compound  functional  remark  shortest interatomic distance to Cu at the top of the lowest hopping barrier [Å]  z_TS − z_top(clean) for the lowest-barrier hop [Å]  net atomic charge from Bader analysis at the saddle of the easiest hop [e]  absolute value of the Hirshfeld-projected spin moment on the adatom, easiest-hop TS [μ_B]
rhenium adatom on copper (100)  r2SCAN+rVV10  functionals disagree on its spin  2.40  1.91  0.13  4.18